Simulation summary

one F atom replacing one O atom in amorphous In-Ga-Zn oxide (In:Ga:Zn atomic ratio 5:1:3), 4-fold O site, pre-defect distances 1.91/1.98 Å to Zn and 2.16/2.23 Å to In by HSE06 (relaxed in HSE06) (remark: a learned potential made the glass; not checked against measurements; one site in one model) -> E_c − ε(+/−) -1.55 eV
diamond cubic silicon (space group Fd-3m, No. 227), nearest-neighbor Pt_Si–As_Si pair, charge 0, spin 1/2, about Cs symmetry, nucleus: Si with 4 Si at 2.35 to 2.39 Å, 3.79 Å from the atom with the most spin, mean of 2 alike by HSE (remark: the isotropic part lacks core polarization) -> weakest principal silicon-29 hyperfine coupling -21.6 MHz, ²⁹Si hyperfine parameter A_2 (principal values ordered by magnitude) -22.2 MHz, ²⁹Si A-tensor eigenvalue of greatest magnitude -30.3 MHz
a-SiO2 with 4.1 surface OH sites per nm², etch step (*O)Si(OH)3 + H2O(g) → *OH + Si(OH)4(g) (H2O breaking the last Si-O back bond, with a neighbouring group of the surface as the proton's relay; once the site has reacted with 2 H2O), Si site with initial Si-O bond lengths of 1.62, 1.63, 1.63 and 1.63 Å, cleavage of the 1.63 Å bond, 1.45 nm² surface cell by HSE06-D3(BJ)//r2SCAN+rVV10 (remark: r2SCAN+rVV10 missed its lab check on barriers; one patch of a glass that a learned potential made; one site of one small amorphous model; the surface is metastable, as it has a lower form) -> E(TS) − E(adsorbed reactants) 1.76 eV, E(TS) − E(separated reactants) 1.05 eV, reverse activation barrier with respect to the adsorbed final state 1.19 eV
O-deficient site (V_O) with 2 H added, close to the a-Al2O3/a-In3GaZn2O8 interface, 5.2 Å into the a-Al2O3 from interface 1 by r²SCAN (remark: one site in one model; shallow levels aren't counted; the passivant doesn't stay bonded at the defect) -> lowest-formation-energy charge state with the Fermi level at the valence band edge of amorphous In3GaZn2O8 4 e, most stable charge state when E_F lies at the CBM of a-In3GaZn2O8 2 e
W (110), bare, reaction HfCl4 → HfCl3* + Cl* at a full inhibitor layer of benzenethiol (bound by PhSH → C6H5* + S* + ½ H2; 2.0 per nm²), A = 1.48 nm², P = 10 Pa by transition-state theory on rev-vdW-DF2//r2SCAN+rVV10 (remark: not checked against measurements; with estimated vibrations) -> activation energy for reaction out of the adsorbed state from the Arrhenius equation at 250 °C 0.22 eV, log10 of the rate constant from the adsorbed state in s⁻¹ at 250 °C 11.0, log10(k_rev/s⁻¹) at 250 °C 11.8, log10 of the forward rate per site in s⁻¹ at 250 °C, ignoring the reverse reaction 4.1
hydrogenated amorphous silicon carbonitride (SiCN:H) with 39% H (modelled as Si36N22C28H54), reaction Si-C + HCl → Si-Cl + H-C of one molecule with one Si-C bond, at one 1.89 Å bond picked for a low transition state and for a low product, with the attacked Si bonded to 1 H, 1 N and 2 C, and the leaving C to 1 H and 3 Si at angles of 90°, 110° and 146° to the bond by rev-vdW-DF2 on r2SCAN+rVV10 geometries (remark: barely checked against measurements; the glass is a bond-switching model; probably about 0.2 eV too low, to judge by coupled cluster on molecules; the highest of 2 saddles) -> E_TS (vs. free gas + empty glass) 0.34 eV, activation barrier ΔE‡ referenced to the molecule's most stable precursor state at the bond 0.79 eV
the gas-phase ion-pair formation e⁻ + c-C4HF7 → C4HF6⁺ (SMILES F[C]1C(F)C(F)(F)C1(F)F) + F⁻ + e⁻, parent molecule: heptafluorocyclobutane by ωB97M-V//ωB97X-D3(BJ) (remark: not checked against measurements) -> thermochemical threshold at 0 K 11.04 eV
monoclinic zirconia, nearest-neighbor H_i–F_O pair, charge +1, spin 1/2, on the O site with 3 Zr at a mean 2.09 Å, about C1 symmetry, nucleus: Zr with 7 O at 2.05 to 2.25 Å, 3.34 Å from the atom with the most spin by PBEsol on HSE06 geometries (remark: hardly checked against measurements for such a metal; this charge is never the stable one; much of the isotropic part may be the PAW potential's error; the isotropic part is numerically unsure by about 3 MHz; the orbital term is left out, and may be large; the isotropic part lacks core polarization) -> isotropic ⁹¹Zr HFCC -6.53 MHz
amorphous InGaZnO4 (a-InGaZnO4), Ga atom (bonded to 4 O; 3.69 Å from the defect) at interstitial H (charge -1; as a hydroxyl; nearest metals Ga at 2.5 Å, Ga at 2.7 Å, In at 2.8 Å, Ga at 3.2 Å and Zn at 3.2 Å) by r²SCAN (remark: not checked against measurements; a learned potential made the glass; it may ionize in a larger cell; metals trap two of the electrons, and in HSE06 such forms are almost never as stable as charge +1; includes a lasting rearrangement of the glass; without the cell's charged background, about 0.2 eV higher per unit of positive charge; with the core hole its sign may differ) -> Ga 1s XPS binding energy shift (initial-state approximation) referenced to the mean of all Ga sites in the defect-free film 0.22 eV, defect-induced initial-state shift in the Ga 1s binding energy of the same atom 0.03 eV
PdHf2 (space group Fd-3m, No. 227), r2SCAN-optimized geometry by r2SCAN + SOC + Boltzmann transport with a constant relaxation time (remark: the same calculation in r2SCAN missed its lab check on Hall coefficients for a constant mean free path; it has a gap, or nearly one, in some functional, so may be no metal) -> weak-field ordinary Hall coefficient at 295 K 8.64 ×10⁻¹⁰ m³/C
H interstitial in amorphous In-Zn-O (In:Zn = 1:1), 162-atom model no. 4 by HSE06 (relaxed in HSE06) + transition-state theory with r2SCAN prefactors (remark: a learned potential made the glass; the activation energy is too high, to judge by measurements; corrected for the glass's own relaxation) -> E_a(D) of the defect (q = +1, 100–400 °C) 1.42 eV, Arrhenius pre-exponential of the diffusivity as log10(D_0 in cm²/s), q = +1, T = 100–400 °C -1.8
corundum (alumina), nearest-neighbor v_Al–C_Al pair, charge +1, spin 3/2, about C1 symmetry, nucleus: O with 3 Al at 1.87 to 1.98 Å, with the most spin by r2SCAN on HSE06 geometries (remark: a state with opposed spins is lower; the ground state is unsure; in a test radical the isotropic part was over 25% off the all-electron value) -> ¹⁷O A_iso -30.6 MHz, ¹⁷O dipolar hyperfine coupling T (A∥ = a_iso + 2T) -36.5 MHz
the reaction Ti(CH3)2* → Ti(CH3)* + CH3* on N/Ti-terminated TiN(100) by optB88-vdW//rev-vdW-DF2 (remark: this method puts whole depositions too far uphill) -> reaction energy E_rxn, non-interacting separate adsorbates 1.35 eV
gas-phase dissociation Si(CH2tBu)(OMe)3 → Si(OMe)3 + CH2tBu by ωB97M-V//ωB97X-D3(BJ) (remark: not checked against measurements) -> dissociation energy at 0 K 4.13 eV
amorphous In-Ga-Zn oxide (In:Ga:Zn = 10:1:1), O atom (bonded to 2 In and 1 Ga; 3.53 Å from the defect) at interstitial H (charge -1; as a hydroxyl; nearest metals Zn at 2.5 Å, In at 2.6 Å, In at 2.6 Å, In at 3.0 Å and In at 3.3 Å) by LAK on r2SCAN geometries (remark: such values missed their lab check; a learned potential made the glass; it may ionize in a larger cell; metals trap two of the electrons, and in HSE06 such forms are almost never as stable as charge +1) -> oxygen-17 quadrupolar coupling C_Q 4.27 MHz
the reaction RuH(PF2)2* → RuH(PF2)* + PF2* on Ru(0001) by optB88-vdW//rev-vdW-DF2 (remark: the same calculation in rev-vdW-DF2 missed its lab check; an earlier saddle may be higher) -> transition-state energy relative to the adsorbed reactant 0.43 eV